formula	case	method	remark	thickness-mode electromechanical coupling coefficient kt² [%]
wurtzite-type GaN with scandium substituted on 33.3% of the cation sites	(0001) film at -3% biaxial strain, one quasi-random Ga32Sc16N48 cell	LDA	not checked against measurements	2.1
Zn-Ti co-doped wurtzite Al0.67Sc0.33N with 4.17% Zn and 4.17% Ti on the cation sites	stress-free, one quasi-random Al28Sc16Ti2Zn2N48 cell	r²SCAN	the same calculation in r2SCAN+rVV10 missed its lab check	21.0
wurtzite Al0.67Sc0.33N with Ca on 6.25% of the cation sites and compensating vacancies on 2.08% of the N sites	stress-free, one quasi-random Al29Sc16Ca3N47 cell	PBEsol	the same calculation in r2SCAN+rVV10 missed its lab check	22.6
wurtzite-type Al0.67Sc0.33N with yttrium substituted on 4.17% of the cation sites	stress-free, one quasi-random Al30Sc16Y2N48 cell	r²SCAN	the same calculation in r2SCAN+rVV10 missed its lab check	20.8